1. gas-phase dissociation Fe(chd)(CO)2 → Fe(CO)2 + chd, chd: 1,3-cyclohexadiene: PBE0-D3(BJ)//ωB97X-D3(BJ) (remark: not checked against measurements; a ground state's spin is unsure) ΔE_diss(0 K) 1.80 eV
2. the gas-phase dissociation EtCp → C7H8 (SMILES CCC1=CC=C[C]1) + H, parent molecule: ethylcyclopentadienyl radical: B2GP-PLYP-D3(BJ)//ωB97X-D3(BJ) (remark: not checked against measurements) ΔE_diss(0 K) 4.82 eV
3. cleavage of the CClBr2–F bond in gas-phase CFClBr2: r2SCAN-D4//ωB97X-D3(BJ) (remark: not checked against measurements) ΔE_diss(0 K) 4.33 eV
4. gas-phase dissociation WF5(OEt) → WF5 + OEt: ωB97M-V//ωB97X-D3(BJ) (remark: not checked against measurements; a structure keeps a stray imaginary mode) ΔE_diss(0 K) 3.72 eV
5. the gas-phase dissociation Mo(O)Et → MoEt + O: r2SCAN-D4//ωB97X-D3(BJ) (remark: not checked against measurements) ΔE_diss(0 K) 6.16 eV
6. dissociation of gaseous BCl3(PH3) into BCl3 and PH3: CCSD(T)//ωB97X-D3(BJ) (remark: not checked against measurements) ΔE_diss(0 K) 0.22 eV
7. cleavage of the ZrHCl2–Cl bond in gas-phase ZrHCl3: r2SCAN-D4//ωB97X-D3(BJ) (remark: not checked against measurements) ΔE_diss(0 K) 5.14 eV
8. gas-phase dissociation Si(O)Me2 → SiMe2 + O: CCSD(T)//ωB97X-D3(BJ) (remark: not checked against measurements) ΔE_diss(0 K) 6.54 eV
9. the gas-phase dissociation WHCl3 → WHCl2 + Cl: r2SCAN-D4//ωB97X-D3(BJ) (remark: not checked against measurements) ΔE_diss(0 K) 4.44 eV
10. the gas-phase dissociation FeOF2 → FeOF + F: CCSD(T)//ωB97X-D3(BJ) (remark: not checked against measurements; some of this molecule's thresholds have a large triples correction; a ground state's spin is unsure) ΔE_diss(0 K) 3.55 eV
11. cleavage of the SnClI2–Cl bond in gas-phase SnCl2I2: ωB97M-V//ωB97X-D3(BJ) (remark: not checked against measurements) ΔE_diss(0 K) 3.45 eV
12. the gas-phase dissociation MoO3 → MoO2 + O: ωB97M-V//ωB97X-D3(BJ) (remark: not checked against measurements) ΔE_diss(0 K) 5.70 eV
13. gas-phase dissociation Si(NH2)(NMe2)2 → Si(NH2)(NMe2) + NMe2: B2GP-PLYP-D3(BJ)//ωB97X-D3(BJ) (remark: not checked against measurements) ΔE_diss(0 K) 1.87 eV
14. cleavage of the PHCl–H bond in gas-phase PH2Cl: r2SCAN-D4//ωB97X-D3(BJ) (remark: not checked against measurements) ΔE_diss(0 K) 3.11 eV
15. the gas-phase dissociation BrCN → CN + Br, parent molecule: cyanogen bromide: PBE0-D3(BJ)//ωB97X-D3(BJ) (remark: not checked against measurements) ΔE_diss(0 K) 3.97 eV
16. the gas-phase dissociation MgH(vinyl) → Mg(vinyl) + H: B2GP-PLYP-D3(BJ)//ωB97X-D3(BJ) (remark: not checked against measurements) ΔE_diss(0 K) 2.86 eV
17. gas-phase dissociation InMe2(nPr) → InMe(nPr) + CH3: PBE0-D3(BJ)//ωB97X-D3(BJ) (remark: not checked against measurements) ΔE_diss(0 K) 2.59 eV
18. the gas-phase dissociation BCl2(OH) → BCl2 + OH: ωB97M-V//ωB97X-D3(BJ) (remark: not checked against measurements) ΔE_diss(0 K) 6.37 eV
19. cleavage of the TiCl–F bond in gas-phase TiFCl: ωB97M-V//ωB97X-D3(BJ) (remark: not checked against measurements) ΔE_diss(0 K) 6.38 eV
20. the gas-phase dissociation GaEtCl → GaCl + C2H5: CCSD(T)//ωB97X-D3(BJ) (remark: not checked against measurements) ΔE_diss(0 K) 0.67 eV
21. the gas-phase dissociation Si2 → Si + Si, parent molecule: disilicon: ωB97M-V//ωB97X-D3(BJ) (remark: not checked against measurements) ΔE_diss(0 K) 3.33 eV
22. cleavage of the Ru(CO)3–F bond in gas-phase RuF(CO)3: PBE0-D3(BJ)//ωB97X-D3(BJ) (remark: not checked against measurements) ΔE_diss(0 K) 4.13 eV
23. cleavage of the As(O)H–O bond in gas-phase AsO2H: PBE0-D3(BJ)//ωB97X-D3(BJ) (remark: not checked against measurements) ΔE_diss(0 K) 3.54 eV
24. cleavage of the SbBr–F bond in gas-phase SbFBr: CCSD(T)//ωB97X-D3(BJ) (remark: not checked against measurements) ΔE_diss(0 K) 4.31 eV